Calculated properties

crystal & space group & theory & calculated band gap E$_{g}$ [eV] \\
\hline
NiTeO$_{4}$ & P2$_{1}$/c, monoclinic & r²SCANh & 2.32 \\
Ba$_{4}$Y$_{3}$F$_{17}$ & P1, triclinic & DFT (r2SCAN) & 7.55 \\